PbYCuSe2S (No. 63)
functional: r2SCAN with spin–orbit coupling
valence spin splitting: 0.00 meV
valence spin splitting coefficient α: 0.00 eV Å
conduction spin splitting: 0.00 meV
conduction spin splitting coefficient α: 0.00 eV Å

GeIrS3 (P21/m)
functional: r2SCAN+rVV10
states at the Fermi level per eV per atom of its element (Ge 4s): 0.15
states at the Fermi level per eV per atom of its element (Ge 4p): 0.16
states at the Fermi level per eV per atom of its element (Ir 5d): 0.27
states at the Fermi level per eV per atom of its element (S 3p): 0.19

Ca2YRuO6 (No. 7)
functional: hybrid DFT (HSE06)
computed least direct gap: 2.94 eV

Li2CaEuF8 (No. 82)
functional: DFT (r2SCAN)
volume: 12.1 Å³ per atom

RbSrBr2Cl (Cmcm)
functional: r2SCAN+rVV10
elastic constant (C44): 10.5 GPa
elastic constant (C55): 7.3 GPa
elastic constant (C66): 14.8 GPa

SrCu9Ge4 (I4/mcm)
functional: DFT (r2SCAN)
electrons per atom (filled shells, Cu 3d): 9.7
band centre from the Fermi level (filled shells, Cu 3d): -3.49 eV
electrons per atom (filled shells, Ge 4s): 1.6
band centre from the Fermi level (filled shells, Ge 4s): -9.22 eV
electrons per atom (filled shells, Ge 4p): 3.5
band centre from the Fermi level (filled shells, Ge 4p): -3.90 eV

Fe5IrPt4 (No. 47)
functional: DFT (r2SCAN)
electrons per atom (filled shells, Fe 3d): 6.5
band centre from the Fermi level (filled shells, Fe 3d): -3.86 eV
electrons per atom (filled shells, Ir 5d): 8.1
band centre from the Fermi level (filled shells, Ir 5d): -3.42 eV
electrons per atom (filled shells, Pt 5d): 9.0
band centre from the Fermi level (filled shells, Pt 5d): -4.17 eV

Ca2AsBr (No. 15)
functional: hybrid DFT (HSE06)
computed least direct gap: 2.09 eV
computed band gap with spin-orbit coupling: 2.06 eV

RbPbIrCl6 (No. 163)
functional: r2SCAN+rVV10
energy above hull: 75 meV/atom
cohesive energy: 3.44 eV/atom
density: 4.21 g/cm³
formation energy with spin-orbit coupling: -1.261 eV/atom

tetragonal silicon(IV) sulfide (No. 122)
functional: DFT (r2SCAN)
hole mass (in the ab plane): 1.4 m_e
hole mass (along c): 1.3 m_e

Lu5Si3O (No. 140)
functional: DFT (r2SCAN)
field gradient Vzz (O): 0.08 ×10²¹ V/m²
field gradient's asymmetry (O): 0.00
quadrupole coupling size (O): 0.049 MHz
highest NQR line (O): 0.015 MHz

CaMn2(P2O7)2 (P1)
functional: r2SCAN+U shifted to the HSE06 gap
refractive index at 589 nm (at 49° from a): 1.62
refractive index at 589 nm (at 24° from b): 1.78
refractive index at 589 nm (at 35° from c): 1.81

BaGaUO5 (C2/c)
functional: r2SCAN+U
electron density of states mass: 6.3 m_e
effective density of conduction states at 300 K: 4e+20 per cm³
distance to the next conduction band of its spin: 0.01 eV
hole density of states mass: 40 m_e
effective density of valence states at 300 K: 6.3e+21 per cm³
distance to the next valence band of its spin: 1.16 eV

RbPbMn2Br8 (No. 147)
functional: r2SCAN+U+rVV10
net magnetic moment: 0.75 μB per atom

HfTa3V8 (No. 156)
functional: DFT (r2SCAN)
colour CIELAB (L*): 83
colour CIELAB (a*): -1
colour CIELAB (b*): 0.00
colour CIELAB (C*): 1

CaPd4InSn2 (R-3m)
functional: DFT (r2SCAN)
remark: metallic, and in good metals electrons carry most of the heat
bulk over shear modulus: 3.35
longitudinal sound speed: 3.67 km/s
transverse sound speed: 1.70 km/s
mean sound speed: 1.91 km/s
Debye temperature: 215 K
minimum lattice thermal conductivity: 0.56 W/(m K)